formula & case & theory & remark & quadrupole coupling constant C_Q of ¹¹⁵In [MHz] & quadrupolar asymmetry \\
\hline
amorphous InGaZnO4 (cooled at 270 K/ps) & In atom (bonded to 6 O; 2.80 Å from the defect) at interstitial H (charge -1; as H on metal; nearest metals Ga at 1.7 Å, Ga at 1.8 Å, Ga at 2.5 Å, In at 2.8 Å and Ga at 3.2 Å) & r²SCAN & such values missed their lab check, which had only other elements; a learned potential made the glass; usually not the lowest form at this charge; includes a lasting rearrangement of the glass & 173 & 0.47 \\